Calculated properties

Hf3N8Si3 (#146), +1.5% equibiaxial strain in (0001) by DFT (PBEsol) → strain perpendicular to the (0001) plane -0.684 %
CrTe5 (#65) by DFT (PBEsol) → density of states within about 0.2 eV of the Fermi energy 0.374 states/eV per atom, spin polarization near the Fermi level 12.93 %, maximum atom-resolved spin moment 3.329 Bohr magnetons, orbital moment of the most magnetic element 0.008 Bohr magnetons
Au3NbNi (#15) by PET-OMat-S (machine-learned potential) (remark: without LO-TO splitting) → highest phonon wavenumber at q = 0 (without LO–TO splitting) 200 cm^-1
La4TiZrO10 (Amm2) by MACE-MPA-0 (machine-learned potential) → lowest zone-centre optic mode frequency (negative when imaginary) -259.0 cm^-1
HgGeSe (P3m1) by DFT (LDA) → average volume per atom 22 Å³ per atom
AsInS2 (#160) by DFT (r2SCAN) → average volume per atom 24 Å³ per atom
Nb2O9Pb3Ti (#164), keeping the Ba3Nb2TiO9 lattice by DFT (PBEsol) → bulk modulus 163 GPa
PtTe4V (#10) by SCAN → net spin moment 0.3 μB per atom
Mn2P2Ti (#139) by SevenNet-l3i5 (machine-learned potential) (remark: doubtful: it relaxed to a cell whose proportions differ from the given one's by over 8%) → bulk modulus 241 GPa
KAlO2 (Pbca) by hybrid DFT (HSE06) → computed smallest direct gap 5.869 eV
stannite Cu2GeSe4Zn (#121), +2.25% equibiaxial strain in (110) by MS1 → computed Eg 0.0 eV; vs measured: unstrained Cu2GeSe4Zn (phase not stated): band gap 1.6 eV (direct)
Ge2Nb2TaV (#71) by TPSS → density of states within about 0.2 eV of the Fermi energy 0.609 states/eV per atom
As7BiTe12 (#6) by r²SCAN+D3(BJ) → computed Eg 0.2 eV
O4SiSn (#9), +1.5% [001]/[010] shear strain by rigid-ion Morse (force field) (remark: doubtful: it relaxed to a cell whose proportions differ from the given one's by over 8%) → strain energy Es -0.094 meV/atom, τ_shear -0.118 GPa
F5Na (#141), under an applied pressure of 5 GPa by evGW0@PBEsol → lowest photon energy hν with α ≥ 10 μm⁻¹ 1.986 eV, reflectivity at 589 nm 59.76 %, index of refraction n for 589 nm light 7.303, extinction coefficient at 589 nm 1.911, index of refraction n for 193 nm light 0.293, extinction coefficient at 193 nm 0.479
EuInZn (#44) by DFT (PBEsol) → longest In bond length in the first coordination shell 3.395 Å
SrPt2SnGe (P4/nmm) by HSE12s+SOC → computed Eg 0.0 eV
BiPdSn (#166) by r²SCAN+D3(BJ) → average volume per atom 24 Å³ per atom
La4O4S3Se (#8) by DFT (r2SCAN) → cell length a 5.980 Å, b-axis lattice constant 13.34 Å, lattice parameter c 5.975 Å, mass density 5.537 g/cm3, ⟨dNN⟩ 2.311 Å, lattice parameter β (conventional cell) 90.01 deg
Mg2PbSnTe4 (#10) by DFT (LDA) → computed Eg 0.0 eV
GeMg2O6Si (#12) by DFT (PBEsol) → E_form -2.4 eV atom⁻¹
LaNi (#63) by v2-sregTM → computed Eg 0.0 eV; vs measured: band gap 0 eV (a metal, no gap)
LaO8RuSr3Zn (#38), -1.6% equibiaxial strain in (100) by hybrid DFT (HSE06) → computed Eg 2.3 eV
Ag2CoCu6Ni6 (#42) by DFT (r2SCAN) → net spin moment 0.4 μB per atom